Calculated properties

ωB97M-V//ωB97X-D3(BJ) predicts that gaseous TiCl(OH)2 (name: chlorodihydroxotitanium) has a Ti 3d weight in the hole orbital created by vertical ionization of 78 %, a Ti 4s weight in the hole orbital created by vertical ionization of 13 %, a hole-orbital weight outside the occupied free-atom shells (vertical ionization) of 6 % and a root-mean-square (RMS) radius of the orbital from which the electron is removed in vertical ionization of 1.1 Å.

PBE0-D3(BJ)//ωB97X-D3(BJ) predicts that the reaction of WO₂Cl₂ with Si₂H₆ to form WO₂(SiH₃)Cl and SiH₃Cl in the gas phase (remark: not checked against measurements; DFT didn't confirm the whole path; part of the path wasn't followed, so the barrier may be higher) has a 298 K enthalpy of the transition structure on the singlet PES relative to infinitely separated reactants of 130.3 kJ mol⁻¹.